- RuIrGaAl (P4mm), (110)-oriented surface, t_film = 8.5 Å: DFT (PBE) (remark: doubtful: it includes the strain energy of another functional's geometry) surface energy 1.88 J/m2
- BeZnSTe (R3m), (11-20)-oriented surface, t_film = 7.8 Å: PET-OMat-S+D3(BJ) (machine-learned potential) surface energy 0.15 J/m2
- Rh2SiGe (Pmc21), (010) surface, 19.3 Å film: PET-OMAD-S (machine-learned potential) surface energy 2.40 J/m2
- Ag3Ge (P-6m2), (11-20)-oriented surface, t_film = 7.2 Å: MACE-MPA-0 (machine-learned potential) surface energy 0.68 J/m2